Computed values

DFT (PBEsol) run on Ti2NiB2 (space group P4/mbm) finished: lowest zone-center optical phonon frequency (negative if imaginary) = 189.3 cm^-1, ab-plane electron-phonon resistivity at 300 K = 56.34 μΩ cm, phonon-limited resistivity along the c axis at 300 K = 32.55 μΩ cm, electron-phonon coupling constant λ = 0.342, electron mean free path at 300 K = 3.850 nm
r2SCAN meta-GGA run on Cu2ZnSiS2Te2 (space group C2) finished: lowest zone-center optical phonon frequency (negative if imaginary) = 68.28 cm^-1
DFT (PBEsol) run on Sr2SnGaSi (space group Pm) finished: lowest zone-center optical phonon frequency (negative if imaginary) = 78.14 cm^-1
PET-MAD-S 1.6 (machine-learned potential) run on Nb5Ru (space group P4/mmm) finished: lowest zone-center optical phonon frequency (negative if imaginary) = 71.87 cm^-1